| Formula | Symmetry | System | Functional | Remark | Result |
|---|---|---|---|---|---|
| Si2CN4 (silicon carbodiimide nitride) | No. 41 | Y replacing C (Y_C) | DD-RSH-CAM | - | nearest-neighbor Y-N distance (charge state -1) 1.97 Å; magnitude of the Y displacement from its lattice site for defect charge -1 1.73 Å |
| diffusion of Sb through the fcc Rh lattice | - | - | r2SCAN meta-GGA | this method missed its lab check | Q (formation + migration) 3.36 eV |
| amorphous phase of ZnSnO3 | - | reaction Zn-O + NH3 → Zn-NH2 + H-O of one molecule with one Zn-O bond, once reacted, for a typical 1.91 Å bond whose attacked Zn has 4 O neighbours and whose leaving O has 2 Zn and 1 Sn neighbours at 103° and 117° to the bond | r2SCAN+rVV10 | a learned potential made the glass; other bonds change too | Bader charge on the attacked Zn atom 1.24 e; net Bader charge on the departing O -1.27 e; q_Bader(N of the molecule) -1.34 e; Bader charge of the transferred hydrogen 0.62 e |
| HfZrO4 (HZO) | No. 7 | F-Si pair (F_O–Si_Hf), polar orthorhombic phase, Hf and Zr in alternate (001) planes, charge -1, at a 4-fold site of O, C1 symmetry, atom: the defect's F, with 1 Hf, 2 Zr and 3 O as neighbours | HSE06 at r2SCAN's lattice | - | Einstein frequency along the stiffest axis (all other atoms fixed) 472 cm^-1 |
| a-GaZnO (Ga:Zn = 5:1) | - | H atom (neighbours Ga at 1.63 Å (which has 4 O), Ga at 1.81 Å (4 O); nearest O at 2.31 and 2.47 Å) at an O vacancy with one H 2.1 Å away (charge -1; as H on metal; the missing O was bonded to 3 Ga; the metals nearest to the vacant site are Ga at 1.5 Å, Ga at 1.7 Å, Ga at 2.5 Å, Ga at 3.5 Å and Zn at 3.5 Å) | r2SCAN meta-GGA | such values missed their lab check, which had only other elements; a learned potential made the glass; metals trap two of the electrons | ²H QCC (C_Q) 0.072 MHz; η (EFG) 0.34 |
| a-GaZnO (Ga:Zn = 1:2) | - | O atom (bonded to 1 Ga and 3 Zn at 1.82 to 2.40 Å), pristine, quenched model 4 | r2SCAN meta-GGA | such values missed their lab check; a learned potential made the glass | ¹⁷O quadrupolar coupling constant C_Q 4.39 MHz; η (EFG) 0.13 |
| hydroxylated α-Al2O3(0001), with 15.3 bridging OH per nm² | - | band of the Al-O stretch of OH bonded to two Al (one mode per cell) at the reacting site after the step O-H* + SiMe3Cl → O-SiMe3* + HCl, 1.4 nm² cell | rev-vdW-DF2 | not checked against measurements; the product may have lower forms; less sure, as it couples to atoms that were held | IIR per cell (E ⊥ surface) 3.1 km/mol |
| α-cristobalite SiO2(101) slab with single (Q3) silanols at a coverage of 4.9 nm⁻² | - | Zn atom (in C6H18SbSi2Zn; bonded to Sb, and to O of the surface) of the adsorbed product of the step O-ZnCl* + Sb(SiMe3)3 → O-Zn(Sb(SiMe3)2)* + SiMe3Cl (earlier: ZnCl2 binds at O-H and loses Cl as HCl), surface coverage 0.61 nm⁻² | r2SCAN+rVV10 | the product may have lower forms | Zn–Sb bond length 2.50 Å; Zn(adsorbate)-O(surface) bond distance 1.82 Å; height z (z = 0 at the top heavy atom of the adsorbate-free surface) 0.6 Å |
| amorphous In-Ga-Zn-O (In:Ga:Zn = 2:3:1) | - | O atom (neighbours Ga at 1.86 Å (which has 5 O), Ga at 1.92 Å (3 O), In at 2.21 Å (6 O); 2.36 Å from the defect) at an O vacancy with one H 2.9 Å away (charge -1; as H on metal; the missing O was bonded to 1 In and 2 Ga; the metals nearest to the vacant site are Ga at 1.4 Å, Ga at 1.6 Å, In at 2.2 Å, Ga at 2.8 Å and Ga at 3.5 Å) | r2SCAN ΔSCF | not checked against measurements; a learned potential made the glass; metals trap two of the electrons, and in HSE06 such forms are almost never as stable as charge +1; without the cell's charged background, about 0.2 eV higher per unit of positive charge | O 1s core-level binding energy shift relative to the O average in the defect-free film -0.70 eV |
| Ho:HfO2 in the antipolar Pbca phase, 12.5 cation% Ho, with compensating V_O on 3.12% of O sites | - | zero stress, one Hf28Ho4O62 special quasirandom structure (SQS) | r2SCAN+rVV10 | - | average Bader charge of Ho 2.21 e; average Bader charge of Hf 2.72 e; average Bader charge of O -1.37 e |
| MoI4* dissociation to MoI3* + I* over Si-precovered, Si-terminated Mo3Si(110) (8.9 adatoms/nm²) | - | surface cell area 1.35 nm² | optB88-vdW//rev-vdW-DF2 | the same calculation in rev-vdW-DF2 missed its lab check on clean surfaces' barriers | forward activation barrier from the adsorbed reactant 0.10 eV; transition-state energy referenced to the vapor-phase reactant -2.60 eV; TS energy shift, covered minus clean surface, gas-referenced 1.07 eV |
| a-InGaO (In:Ga = 1:1) | - | In atom (bonded to 4 O; 3.31 Å from the defect) at an O vacancy with one H 3.4 Å away (charge -1; as H on metal; the missing O was bonded to 3 In and 1 Ga; the metals nearest to the vacant site are In at 1.5 Å, In at 2.0 Å, Ga at 2.2 Å, In at 3.3 Å and Ga at 3.6 Å) | HSE06 on r2SCAN geometries | such values missed their lab check, which had only other elements; a learned potential made the glass; metals trap two of the electrons, and in HSE06 such forms are almost never as stable as charge +1 | ¹¹⁵In NMR quadrupolar coupling parameter C_Q 445 MHz |
| free-standing (101) slab of tetragonal (P42/nmc) ZrO2 with 6 cation layers | - | indexed to 3.6 Å × 3.6 Å × 5.2 Å, uncovered surfaces, 1 Sn for Zr per 45 Å² of cell area, dopants in the subsurface cation layer | one-shot HSE06 on r2SCAN+rVV10 orbitals and geometries | the same calculation in r2SCAN+rVV10 missed its lab check | segregation energy from the film's middle (negative if favorable) -0.059 eV per Sn |
| dimerized Si(100) slab (2×1 reconstruction, one terminal H per dimer atom) | - | band of the skeletal bend at Si bonded to C, two O and Si (mixed with the motion of the slab's own bonds; the 3rd highest in wavenumber of 3 such; one mode per cell) at the reacting site after the step Si-H* + SiPh(OMe)3 → Si-SiPh(OMe)2* + MeOH, cell area 1.2 nm² | r2SCAN+rVV10 | not checked against measurements; the product may have lower forms; less sure, as it couples to atoms that were held | IIR per cell (E ⊥ surface) 0.5 km/mol |
| Cl on the Al site at the coincidence interface between IrAl(110) and O-terminated α-quartz SiO2(0001) | - | one solute per 1.27 nm² of interface, lattice-matched at 10:6 surface cells with a 0° twist, mismatch strain of 1.4% and -0.6% taken up by SiO2 | r2SCAN meta-GGA | not checked against measurements; an idealized interface, with no sites tried inside the SiO2; the partner has distorted; the host has moments that may be an artifact; the solute relaxes over 1 Å off that site | E_seg at the most stable segregation site, relative to a substitutional site in bulk IrAl (negative if bound) -3.90 eV |
| V2AlC | P63/mmc | MAX-phase structure, in tension along [2-1-10], other stresses relaxed | DFT (PBEsol) | the same calculation in r2SCAN missed its lab check; in r2SCAN an instability sets in before the peak | theoretical tensile strength, taken at the first true-stress peak 33.9 GPa |